Simulation summary

* RuO2* → RuO* + O* on Ru(0001) precovered with 3.9 C/nm², 1.02 nm² cell: RPBE//rev-vdW-DF2 (remark: the search may have missed a lower arrangement of the layer; the clean surface was searched harder than the layer) ΔEa,app (covered − clean), with gas-phase reference states 0.17 eV
* reaction Ir(MeCp)(chd)* → Ir(cyclo[C(CH2)CHCHCHCH])(chd)* + H* on Ir(111) precovered with 3.7 NH per nm², 1.61 nm² cell, chd: 1,3-cyclohexadiene: rev-vdW-DF2 (remark: this method missed its lab check on clean surfaces' barriers; the search may have missed a lower arrangement of the layer; it binds differently on the clean surface) ΔEa,app (covered − clean), with gas-phase reference states 0.74 eV
* reaction RhCp(CO)2* → RhCp(CO)* + CO* on Rh(111) precovered with 1.3 (Cp) per nm², 1.57 nm² cell: optB88-vdW//rev-vdW-DF2 (remark: the same calculation in rev-vdW-DF2 missed its lab check on clean surfaces' barriers; the clean surface's value is doubtful) ΔEa,app (covered − clean), with gas-phase reference states -0.04 eV
* the reaction Mo(C6H6)2* → Mo(cyclo[CCHCHCHCHCH])(C6H6)* + H* on Mo(110) precovered with 11.4 O per nm², 1.75 nm² cell: optB88-vdW//rev-vdW-DF2 (remark: the same calculation in rev-vdW-DF2 missed its lab check on clean surfaces' barriers; the layer has a lower arrangement that the search missed; the barrier may be too high, as the path starts above the reactants' lowest state; the layer rearranges into a higher form than its reference, and a lower one may exist; it binds differently on the clean surface; the clean surface's cell may differ in width) ΔEa,app (covered − clean), with gas-phase reference states 0.52 eV